aqueous reaction H3PO4 + Sc(OH)2(NHSc(OH)2(H2O))(H2O) → Sc(OH)2(OP(O)(OH)2)(H2O) + Sc(OH)2(NH2)(H2O), 1 M in pure H2O, no dissociation, no explicit solvent waters / ωB97M-V/C-PCM//B3LYP-D4 (remark: checked against only a few measurements) / reaction Gibbs energy Δ_rG at 25 °C: -97.1 kJ/mol
W(O)2(OH)(OW(O)2(OH)) → W(O)2(OH)(OP(O)(OH)2) step in water (H3PO4 consumed, W(O)2(OH)2 produced), 1 M in pure H2O, no dissociation, no explicit solvent waters / DLPNO-CCSD(T)/CBS//B3LYP-D4 plus ωB97M-V/SMD solvation (remark: checked against only a few measurements) / reaction Gibbs energy Δ_rG at 25 °C: 20.1 kJ/mol
formation of H2O and Ge(SiH3)3(OSiH3) from H2O2 and Ge(SiH3)4 in aqueous solution, 1 M in pure H2O, no dissociation, no explicit solvent waters / ωB97M-V/C-PCM//B3LYP-D4 (remark: checked against only a few measurements) / reaction Gibbs energy Δ_rG at 25 °C: -398.9 kJ/mol
formation of Si(CH3)(OOH)(OSiH3)2 and SiH3(OH) from Si(CH3)(OSiH3)3 and H2O2 in aqueous solution, 1 M in pure H2O, no dissociation, no explicit solvent waters / ωB97M-V/C-PCM//B3LYP-D4 (remark: checked against only a few measurements) / reaction Gibbs energy Δ_rG at 25 °C: 27.6 kJ/mol
aqueous reaction between SiF3(N(SiH3)2) and H2O2 yielding SiF3(OOH) plus SiH3(NHSiH3), 1 M in pure H2O, no dissociation, no explicit solvent waters / LC-ωPBE-D3(BJ)/SMD//B3LYP-D4 (remark: checked against only a few measurements) / reaction Gibbs energy Δ_rG at 25 °C: 10.9 kJ/mol
the aqueous reaction H3PO4 + Zr(OH)3(OSi(OH)3) → Zr(OH)3(OP(O)(OH)2) + Si(OH)4, undissociated molecules at 1 mol/L in pure water, no explicit solvent / DLPNO-CCSD(T)/CBS//B3LYP-D4 plus ωB97M-V/SMD solvation (remark: checked against only a few measurements) / reaction Gibbs energy Δ_rG at 25 °C: -11.3 kJ/mol
the aqueous reaction H3PO4 + Ti(OH)3(OHf(OH)3) → P(O)(OH)2(OHf(OH)3) + Ti(OH)4, undissociated molecules at 1 mol/L in pure water, no explicit solvent / PBE0-D3(BJ)/SMD//B3LYP-D4 (remark: checked against only a few measurements) / reaction Gibbs energy Δ_rG at 25 °C: -11.1 kJ/mol
the aqueous reaction H2O + GeH(GeH3)2(SiH3) → H2 + Ge(OH)(GeH3)2(SiH3), undissociated molecules at 1 mol/L in pure water, no explicit solvent / r2SCAN-D4/SMD//B3LYP-D4 (remark: checked against only a few measurements) / reaction Gibbs energy Δ_rG at 25 °C: 6.2 kJ/mol
formation of SiH2(OH)2 and Si2H6 from H2O and SiH2(OH)(SiH2SiH3) in aqueous solution, 1 M in pure H2O, no dissociation, no explicit solvent waters / DLPNO-CCSD(T)/CBS//B3LYP-D4 plus ωB97M-V/SMD solvation (remark: checked against only a few measurements) / reaction Gibbs energy Δ_rG at 25 °C: -110.0 kJ/mol
reaction in water with H2O2 and Sn(OH)3(OSn(OH)3) as reactants and Sn(OH)3(OOH) and Sn(OH)4 as products, 1 M in pure H2O, no dissociation, no explicit solvent waters / PBE0-D3(BJ)/SMD//B3LYP-D4 (remark: checked against only a few measurements) / reaction Gibbs energy Δ_rG at 25 °C: 9.1 kJ/mol
the aqueous reaction H3PO4 + SiH(OSiH3)3 → P(O)(OH)2(OSiH(OSiH3)2) + SiH3(OH), undissociated molecules at 1 mol/L in pure water, no explicit solvent / ωB97M-V/SMD//B3LYP-D4 (remark: checked against only a few measurements) / reaction Gibbs energy Δ_rG at 25 °C: 12.5 kJ/mol / Δ_rE (electronic): 0.1 kJ/mol
the aqueous reaction HF + GeH2(GeH3)2 → GeHF(GeH3)2 + H2, undissociated molecules at 1 mol/L in pure water, no explicit solvent / ωB97M-V/C-PCM//B3LYP-D4 (remark: checked against only a few measurements) / reaction Gibbs energy Δ_rG at 25 °C: -24.4 kJ/mol
formation of GeH3(OH) and GeCl(OH)3 from H2O and GeCl(OH)2(OGeH3) in aqueous solution, 1 M in pure H2O, no dissociation, no explicit solvent waters / LC-ωPBE-D3(BJ)/SMD//B3LYP-D4 (remark: checked against only a few measurements) / reaction Gibbs energy Δ_rG at 25 °C: -0.6 kJ/mol
the aqueous reaction H2O + Si(OH)2(CH2Cl)(OSiH3) → SiH3(OH) + Si(OH)3(CH2Cl), undissociated molecules at 1 mol/L in pure water, no explicit solvent / PBE0-D3(BJ)/SMD//B3LYP-D4 (remark: checked against only a few measurements) / reaction Gibbs energy Δ_rG at 25 °C: 7.9 kJ/mol
formation of SiH3(OH) and Si(OH)3(OSiH3) from H2O and Si(OH)2(OSiH3)2 in aqueous solution, 1 M in pure H2O, no dissociation, no explicit solvent waters / ωB97M-V/SMD//B3LYP-D4 (remark: checked against only a few measurements) / reaction Gibbs energy Δ_rG at 25 °C: 6.2 kJ/mol / Δ_rE (electronic): 19.2 kJ/mol
aqueous reaction H3PO4 + Zn(OH)(OGa(OH)2(H2O))(H2O)2 → P(O)(OH)2(OGa(OH)2(H2O)) + Zn(OH)2(H2O)2, 1 M in pure H2O, no dissociation, no explicit solvent waters / DLPNO-CCSD(T)/CBS//B3LYP-D4 plus ωB97M-V/SMD solvation (remark: checked against only a few measurements) / reaction Gibbs energy Δ_rG at 25 °C: 25.1 kJ/mol